MoV₂O₈ (space group Cmm2, orthorhombic) was studied in r2SCAN+rVV10, averaged at 300 K, where its ⟨m_h*⟩ equals 2.10 m₀.

BeK₂O₂ (space group P2₁/c, monoclinic) was studied in r2SCAN, averaged at 300 K, over all directions, where its ⟨m_h*⟩ equals 6.12 m₀.

Within r2SCAN, without spin-orbit coupling, averaged at 300 K, over all directions, Zn2Sn3O8 (space group P4332) is found to have a ⟨m_h*⟩ of 5.66 m₀.

SnKO₂ (space group P1̄, triclinic) was studied in r2SCAN+rVV10, averaged at 300 K, where its ⟨m_h*⟩ equals 2.20 m₀.

tetragonal GeO₂ was studied in r2SCAN, averaged at 300 K, over all directions, where its ⟨m_h*⟩ equals 1.39 m₀.

Within r2SCAN, averaged at 300 K, over all directions, chalcopyrite MgSiAs₂ is found to have a ⟨m_h*⟩ of 0.41 m₀.

BaCl₂O₈ (space group Fddd, orthorhombic) was studied in r2SCAN+rVV10, averaged at 300 K, where its ⟨m_h*⟩ equals 8.00 m₀.

Within r2SCAN, without spin-orbit coupling, averaged at 300 K, Sn₂BaP₂ (space group R3̄m, rhombohedral) is found to have a ⟨m_h*⟩ of 0.33 m₀.

Within r2SCAN, without spin-orbit coupling, averaged at 300 K, over all directions, BiSrO₃ (space group R3, rhombohedral) is found to have a ⟨m_h*⟩ of 14.13 m₀.

orpiment (As₂S₃) was studied in r2SCAN+rVV10, averaged at 300 K, over all directions, where its ⟨m_h*⟩ equals 1.15 m₀.

Within r2SCAN, without spin-orbit coupling, averaged at 300 K, over all directions, Sc₂CaSe₄ (space group Fd3̄m, cubic) is found to have a ⟨m_h*⟩ of 2.09 m₀.

CdSbSe₂Cl (space group C2/m, monoclinic) was studied in r2SCAN+rVV10, without spin-orbit coupling, averaged at 300 K, over all directions, where its ⟨m_h*⟩ equals 0.854 m₀.

Within r2SCAN+rVV10, averaged at 300 K, anti-Ruddlesden-Popper Sr₄Sb₂O is found to have a ⟨m_h*⟩ of 0.50 m₀.

Within r2SCAN, without spin-orbit coupling, averaged at 300 K, over all directions, In₂HgO₄ (space group Fd3̄m, cubic) is found to have a ⟨m_h*⟩ of 3.99 m₀.

Within r2SCAN, averaged at 300 K, over all directions, ZrTe₂O₈ (space group C2/c, monoclinic) is found to have a ⟨m_h*⟩ of 2.18 m₀.

In₈Ba₈O₁₉ (space group Cm, monoclinic) was studied in r2SCAN, averaged at 300 K, over all directions, where its ⟨m_h*⟩ equals 8.63 m₀.